First-principles data

With r²SCAN+rVV10, we obtain for a (112)-oriented surface of CsWOF6 [Cm] a γ_surf of 0.20 J/m2. With r²SCAN+rVV10, we obtain for a (011)-oriented surface of K3AgAl4O8 [P2_12_12_1] a γ_surf of 1.30 J/m2. With DFT-PBEsol, we obtain for the (221) surface of Li3Co4Si8 [Pm-3m] (no spin) a γ_surf of 1.07 J/m2. With r²SCAN+rVV10, we obtain for a (001)-oriented surface of GeAs2Te4 [Cm] a γ_surf of 0.18 J/m2. With r²SCAN+rVV10, we obtain for a (132)-oriented surface of Ga5P3Se3 [Pmm2] a γ_surf of 0.84 J/m2. With DFT-r2SCAN, we obtain for a (110)-oriented surface of CuZn2AlSe4 [I-42m] a γ_surf of 0.47 J/m2. With DFT-r2SCAN, we obtain for a (01-13)-oriented surface of K2F [P-3m1] a γ_surf of 0.18 J/m2. Calculations on the (301) surface of Cu4AlS5 [I-4] with DFT-r2SCAN yield a γ_surf of 0.63 J/m2. With r²SCAN+rVV10, we obtain for a (11-20)-oriented surface of Ag3Au3Ta2Te8 [R3m] a γ_surf of 0.53 J/m2. With DFT-r2SCAN, we obtain for the (310) surface of PrRe4B4 [P42/n] a γ_surf of 2.21 J/m2. Calculations on a (101)-oriented surface of MoSi2 [Fddd] with DFT-r2SCAN yield a γ_surf of 1.91 J/m2. Calculations on a (211)-oriented surface of TlNbI3BrCl2 [P1] with r²SCAN+rVV10 yield a γ_surf of 0.15 J/m2. Calculations on a (211)-oriented surface of B2PN [I-42d] with DFT-r2SCAN (remark: may be polar) yield a γ_surf of 1.69 J/m2. With DFT-r2SCAN, we obtain for a (21-30)-oriented surface of CoBe2 [P-62m] (remark: perhaps lowered by a distortion) a γ_surf of 2.22 J/m2. Calculations on a (031)-oriented surface of Cu3TeS2 [Imm2] with DFT-r2SCAN yield a γ_surf of 0.44 J/m2. With DFT-r2SCAN, we obtain for a (103)-oriented surface of HoNiZnSi2 [I-4m2] (no spin) a γ_surf of 1.41 J/m2. Calculations on a (100)-oriented surface of Be2PdO3 [P4_2/mmc] with DFT-r2SCAN yield a γ_surf of 1.32 J/m2. With r²SCAN+rVV10, we obtain for a (110)-oriented surface of Rb2PdP2 [Cmcm] a γ_surf of 0.36 J/m2. With DFT-r2SCAN, we obtain for a (20-1)-oriented surface of Ga5Al5BiSb7As2 [P1] a γ_surf of 0.60 J/m2. Calculations on a (131)-oriented surface of CaPb5 [Cmmm] with DFT-r2SCAN yield a γ_surf of 0.36 J/m2. With DFT-r2SCAN, we obtain for a (100)-oriented surface of SnWO4 [I4_1/a] a γ_surf of 0.21 J/m2. With DFT-r2SCAN, we obtain for a (0001)-oriented surface of Li2Ti4O9 [P-3c1] a γ_surf of 1.10 J/m2. Calculations on the (100) surface of La2FeRhO6 [P21/c] with DFT-r2SCAN yield a γ_surf of 1.42 J/m2. With DFT-r2SCAN, we obtain for a (11-20)-oriented surface of Zn3BeSi2O8 [R3] a γ_surf of 1.08 J/m2. With r²SCAN+rVV10, we obtain for a (01-15)-oriented surface of SiBCP [R3m] (remark: may be polar) a γ_surf of 2.68 J/m2. With DFT-r2SCAN, we obtain for a (010)-oriented surface of YBiO2Se [Cmcm] a γ_surf of 0.81 J/m2. With DFT-r2SCAN, we obtain for a (111)-oriented surface of Os3Al2Ge2Si [P-4n2] a γ_surf of 2.31 J/m2. Calculations on the (131) surface of CoNi2Si6 [Cmcm] (no spin) with DFT-PBEsol yield a γ_surf of 1.42 J/m2. With DFT-r2SCAN, we obtain for a (21-30)-oriented surface of KLiBa2Ir2O9 [P6_3/mmc] a γ_surf of 0.64 J/m2. Calculations on the (10-11) surface of ternary skutterudite Ge3Ir2Se3 [R-3] with r²SCAN+rVV10 (remark: may be polar) yield a γ_surf of 1.21 J/m2. Calculations on a (312)-oriented surface of AlSb [Pa-3] with r²SCAN+rVV10 yield a γ_surf of 0.70 J/m2. Calculations on a (110)-oriented surface of Sr2Bi2ZnTi3O12 [Cmm2] with DFT-r2SCAN (remark: perhaps lowered by a distortion) yield a γ_surf of 0.99 J/m2.